DFT results

| Compound | Symmetry | Theory | Result |
|---|---|---|---|
| indium tin sulfide (InSnS3) | No. 162 | r2SCAN+rVV10 | E_f -0.49 eV atom⁻¹ |
| Mg-Fe compound Mg15Fe | No. 187 | r²SCAN | dNN(Mg–Fe) 3.02 Å; nearest-neighbour Mg–Mg distance 3.07 Å |
| NaFe2Cl6 | C2 | r2SCAN+U+rVV10 | E_f -1.27 eV atom⁻¹ |
| NH4AlBP2O8(OH) | No. 14 | r²SCAN | magnitude of e²qQ/h at the Al site 2.40 MHz; highest-frequency Al NQR line 0.704 MHz; Vzz at the B nucleus -0.25 ×10²¹ V/m²; boron electric field gradient (EFG) asymmetry parameter 0.13; magnitude of e²qQ/h at the B site 0.247 MHz; highest-frequency B NQR line 0.124 MHz |
| Ba7CoV6O21Cl4 | No. 63 | r2SCAN+U | Vzz at the Co nucleus 8.23 ×10²¹ V/m²; cobalt electric field gradient (EFG) asymmetry parameter 0.43; magnitude of e²qQ/h at the Co site 83.5 MHz; highest-frequency Co NQR line 17.6 MHz |
| Ca-Pt-Sn compound Ca2Pt2Sn | No. 15 | r²SCAN | reflectance at a wavelength of 450 nm 47 %; reflectance at a wavelength of 550 nm 50 %; reflectance at a wavelength of 633 nm 52 %; reflectance at a wavelength of 650 nm 53 % |
| YSc6Mg | P-6m2 | r²SCAN | mean atomic volume 25.8 Å3/atom |
| La-Y-Rh-Sn compound La2YRh4Sn3 | No. 115 | r²SCAN | n(Rh 4d) per atom summed over filled states 8.5; occupied Rh 4d band center relative to the Fermi level -2.37 eV; n(Sn 5s) per atom summed over filled states 1.3; occupied Sn 5s band center relative to the Fermi level -7.95 eV; n(Sn 5p) per atom summed over filled states 2.7; occupied Sn 5p band center relative to the Fermi level -2.90 eV |
| NiCu2P | R3m | r²SCAN | mean atomic volume 12.0 Å3/atom |
| Ba-Pt-In compound Ba5Pt2In | No. 71 | r²SCAN | n(In 5p) per atom summed over filled states 2.9; occupied In 5p band center relative to the Fermi level -0.72 eV |
| lanthanum gold fluoride (LaAu3F12) | No. 167 | HSE | theoretical smallest direct band-gap energy Eg,dir 4.52 eV; theoretical E_gap with SO coupling 4.39 eV; theoretical Eg^dir (with SOC) 4.39 eV |
| Tl2HfBr4F2 | No. 12 | r2SCAN+rVV10 shifted to the HSE06 gap | long-wavelength index of refraction 2.04; high-frequency relative permittivity 4.15; optical constant n at 589 nm 2.10; optical anisotropy Δn in the long-wavelength limit 0.199; double refraction for 589 nm light 0.232; νd 22 |